Calculated properties

r²SCAN+rVV10 run on AgTcF7 (space group C2/c) finished: max. atomic moment = 0.98 μ_B, μ_0M_s = 0.00 T, energy change from FM to the most stable non-FM ordering = -81 meV per magnetic atom
DFT-PBE run on MgEu2 (space group No. 140) finished: incompressibility = 18 GPa
DFT-PBE run on Ru4YCa (space group No. 186) finished: formation enthalpy = -0.12 eV/atom
r²SCAN+U+rVV10 run on TiCsCl4 (space group No. 127) finished: theoretical density = 3.06 g/cm3, signed distance to the hull of all other phases (positive above) = 72 meV/atom
DFT-r2SCAN run on BeNi3V3Si2 (space group No. 189) finished: theoretical density = 6.27 g/cm3, signed distance to the hull of all other phases (positive above) = 89 meV/atom, cohesive energy (E_coh) = 5.02 eV/atom, DOS at E_F = 0.65 per eV per atom
r²SCANh run on NiGaF6 (space group P-1) finished: formation enthalpy = -2.47 eV/atom
DFT-r2SCAN run on RhPSe (space group No. 198) finished: cell volume per atom = 16.5 Å³/atom
DFT-r2SCAN run on AlCo2FeMn4 (space group No. 129) finished: max. atomic moment = 3.42 μ_B, μ_0M_s = 0.00 T, absolute DOS spin polarization at E_F = 0.0 %, energy change from FM to the most stable non-FM ordering = -92.7 meV per magnetic atom